{"compound": "NiRuSn4", "space_group": "I4/mcm", "method": "r2SCAN meta-GGA", "mean Bader charge (Ni) [e]": -0.22, "mean Bader charge (Ru) [e]": -0.79, "mean Bader charge (Sn) [e]": 0.25}
{"compound": "PtCu2Au2", "space_group": "Cmmm", "method": "r2SCAN meta-GGA", "remark": "elastically unstable", "elastic constant (C44) [GPa]": -25.2, "elastic constant (C55) [GPa]": 36.2, "elastic constant (C66) [GPa]": 62.1}